Within DFT-LDA, Bi2Si2O7 (space group C2/m, no. 12) (+0.5% equibiaxial strain in (001)) is found to have a m_h* (harmonic average over directions) of 0.860 mₑ.

Within optPBE-vdW, FeNi2Au (space group R-3m) is found to have a density of states within about 0.2 eV of the Fermi energy of 0.969 states/eV per atom, a ⟨v_F⟩ of 3.450 10⁵ m/s, a spin polarisation near the Fermi level of -65.47 % and a largest local magnetic moment (spin contribution) of 2.766 μ_B.

Nb6AlGa (space group Pm-3, no. 200) was studied in r2SCAN meta-GGA, where its formation energy equals -0.24 eV per atom.

Within DFT-LDA, InCuPbS3 (space group Cmcm) (remark: doubtful: it includes the strain energy of another functional's geometry) is found to have a formation energy of -0.50 eV per atom.